DFT results

GaAl7N8 (space group Cm), Ba on Al's site, an ordered alloy, on the 2a site with 4 N neighbours at a mean 1.90 Å; r2SCAN meta-GGA; shortest Ba–N separation, defect charge 0: 2.35 angstrom; off-center displacement of Ba (charge state 0): 0.19 angstrom; shortest Ba–N separation, defect charge -1: 2.40 angstrom; off-center displacement of Ba (charge state -1): 0.12 angstrom